Computed values

Within DFT (PBEsol), the point defect Se_Ti in spinel S2Ti (sublattice concentration 1/16) is found to have a lattice parameter a of 9.656 angstrom, an average distance from the dopant site to its 6 nearest neighbors of 2.441 angstrom and an atomic volume change ΔΩ/Ω0 of 1.174 %.
Within DFT (r2SCAN), the point defect Ti_Ta in HfN6Nb3Ta2 in P-6m2, no. 187 (sublattice concentration 1/8) is found to have a lattice parameter a of 2.987 angstrom, a unit-cell parameter c of 16.67 angstrom, an average distance from the dopant site to its 6 nearest neighbors of 2.193 angstrom and an atomic volume change ΔΩ/Ω0 of -0.410 %.